Computed values

Q: What does r2SCAN+D3(BJ) give for Hf4TiN5 (I4/m)?
A: The formation energy from the elements is -1.96 eV/atom.

Task: estimate the PBEsol result for Lu₂Cu₂Co₂As₃P (No. 5).
Answer: formation energy from the elements -0.61 eV/atom

Q: What does r2SCAN+rVV10 give for CaGe₃S₄ (No. 6)?
A: The formation energy from the elements is -0.84 eV/atom.

Q: What does SevenNet-0 (machine-learned potential) give for TiSbP₃ (No. 6)?
A: The formation energy from the elements is -0.33 eV/atom.